Calculated properties

At the BLYP+SOC level, PtPb$_{4}$S$_{4}$Se (space group #166) (remark: doubtful: it includes the strain energy of another functional's geometry) shows a formation energy of -0.25 eV per atom. According to r2SCAN+D3(BJ), Ag$_{2}$BiGaS$_{4}$ (silver bismuth gallium sulfide) (space group #82) (remark: doubtful: it includes the strain energy of another functional's geometry) has a formation energy of -0.44 eV per atom. According to r2SCAN+D3(BJ), Rb2SiF2Cl4 (space group C2/m) (remark: doubtful: it includes the strain energy of another functional's geometry) has a formation energy of -2.35 eV per atom. According to r2SCAN-L, Mg$_{3}$ZnY$_{2}$Si$_{4}$ (magnesium zinc yttrium silicide) (space group #69) has a formation energy of -0.37 eV per atom. At the DFT (PBEsol) level, Rh4Fe (space group I4/m) (remark: not the ground state) shows a formation energy of -0.01 eV per atom. At the DFT-LDA level, intermetallic GaSc$_{2}$Au (space group #225) shows a formation energy of -0.76 eV per atom. At the r2SCAN meta-GGA level, SnGeSi$_{4}$ (space group #119) shows a formation energy of 0.09 eV per atom. At the DFT-LDA level, intermetallic VGa (space group #63) shows a formation energy of -0.16 eV per atom.